DFT results

- initially bare α-MoO3(010), after adsorbing 10.8 HF per nm², 1.29 nm² cell: r2SCAN+rVV10 (remark: a rebuilt layer, which a real surface needn't reach; from a provisional projection; the slab may be too thin) mean F-H ICOHP for added fluorine bonded to 1 H -8.36 eV, ⟨ICOBI⟩(F–H), added F, CN_H = 1 0.56